{"formula": "Li3UTe4", "sg": "P2/c, monoclinic", "xc": "r2SCAN+rVV10", "formation enthalpy [eV atom⁻¹]": -0.99}
{"formula": "BaSrTi2OSe2F2", "sg": "I4mm, tetragonal", "xc": "r2SCAN", "formation enthalpy [eV atom⁻¹]": -2.78}
{"formula": "AgGeS2", "sg": "Pmn2_1, orthorhombic", "xc": "r2SCAN", "formation enthalpy [eV atom⁻¹]": -0.20}
{"formula": "Ho4Po3S4", "sg": "C2/m, monoclinic", "xc": "r2SCAN+rVV10", "formation enthalpy [eV atom⁻¹]": -1.89}
{"formula": "cubic elpasolite Rb2NaHoF6", "xc": "r2SCAN", "formation enthalpy [eV atom⁻¹]": -3.61}
{"formula": "Sc5Ru2", "sg": "C2/c", "xc": "r2SCAN", "formation enthalpy [eV atom⁻¹]": -0.40}
{"formula": "V2Fe3Si", "sg": "P63/mmc", "xc": "r2SCAN", "formation enthalpy [eV atom⁻¹]": -0.23}
{"formula": "Mg16InAl12", "sg": "I-43m, cubic", "xc": "r2SCAN", "formation enthalpy [eV atom⁻¹]": 0.00}
{"formula": "ScPdAg", "sg": "Cmcm", "xc": "r2SCAN", "formation enthalpy [eV atom⁻¹]": -0.55}
{"formula": "BaAlSi", "sg": "Pnma, orthorhombic", "xc": "r2SCAN", "formation enthalpy [eV atom⁻¹]": -0.44}
{"formula": "NaLaOsO6", "sg": "P312", "xc": "r2SCAN", "formation enthalpy [eV atom⁻¹]": -1.91}
{"formula": "FrAgCu2Se2", "sg": "C2/m", "xc": "r2SCAN+rVV10", "formation enthalpy [eV atom⁻¹]": -0.46}
{"formula": "La2Ni3ZnSi4", "sg": "P-4m2, tetragonal", "xc": "r2SCAN", "formation enthalpy [eV atom⁻¹]": -0.74}
{"formula": "GaVMo3S8", "sg": "R3m", "xc": "r2SCAN", "formation enthalpy [eV atom⁻¹]": -0.97}
{"formula": "NH4VO2(SO4)·3H2O", "sg": "P2_1, monoclinic", "xc": "r2SCAN+rVV10", "formation enthalpy [eV atom⁻¹]": -1.29}
{"formula": "HfPt5Zn4", "sg": "P4/mmm, tetragonal", "xc": "r2SCAN", "formation enthalpy [eV atom⁻¹]": -0.70}